formula & space group & functional & Cu magnetic moment [μ_B] \\
\hline
monoclinic silver copper indium fluoride Ag2CuInF6 & P21/c & DFT (r2SCAN) & 0.20 \\